At the r2SCAN level, GaCu₃Ca₄ in Pmm2, orthorhombic shows a single-crystal elastic constant C44 of 21.8 GPa, a single-crystal elastic constant C55 of 24.8 GPa and a single-crystal elastic constant C66 of 23.8 GPa.

According to r2SCAN, Sn₅La₄Ge₂ in P2/m, monoclinic has a single-crystal elastic constant C11 of 98.1 GPa, a single-crystal elastic constant C12 of 42.1 GPa, a single-crystal elastic constant C13 of 42.1 GPa, a single-crystal elastic constant C22 of 98.5 GPa, a single-crystal elastic constant C23 of 42.4 GPa and a single-crystal elastic constant C33 of 98.0 GPa.